Computed values

formula; symmetry; system; functional; remark; result; measured
NiBa₂Si₃; Pmm2; -; SevenNet-l3i5 (machine-learned potential); without LO-TO splitting; highest phonon wavenumber at q = 0 (without LO–TO splitting) 315 cm⁻¹; -
Lu₂Ba₂O₅; P4/mmm; at p = 12 GPa; DFT (r2SCAN); -; "lowest zone-centre optic mode frequency (negative when imaginary) 72.91 cm⁻¹; ⟨ε_∞⟩ 4.204; n_∞ (orientational average) 2.050; birefringence Δn (n_e − n_o) 0.052"; -
Al₂Li; Fm3̄m; -; PET-OMat-S (machine-learned potential); -; cell volume per atom 17.6 Å³ per atom; -
Sc3ZrAs2; P-4m2; -; PET-MAD-S 1.6 (machine-learned potential); without LO-TO splitting; highest phonon wavenumber at q = 0 (without LO–TO splitting) 305 cm⁻¹; -
beta-InSe; P63/mmc; -; r2SCAN+D3(BJ); -; lowest zone-centre optic mode frequency (negative when imaginary) 16.84 cm⁻¹; -
magnesium telluride (MgTe); Fm3̄m; -; LDA (VWN); -; calculated band gap 0.36 eV; MgTe (phase not stated): band gap = 3.6 eV
AcScSO6; P312; -; HSE12+SOC; -; calculated band gap 4.77 eV; -
CuPtBa₂; Amm2; -; DFT (PBEsol); -; cell volume per atom 29.0 Å³ per atom; -